First-principles data

Ba2TiSnO6 (Fm-3m) | r²SCAN | hole effective mass in the heaviest direction: 1.905 m_0 | VB1–VB2 splitting at the VBM: 0.00 eV | Nv*K* (electrons): 4.4
beta-silicon nitride | r²SCAN | hole effective mass in the heaviest direction: 1.85 m_0 | VB1–VB2 splitting at the VBM: 1.17 eV | minimum energy separation to the next conduction band for states near the CBM: 0.20 eV | smallest separation ΔE_min to the next band for near-edge hole states: 0.52 eV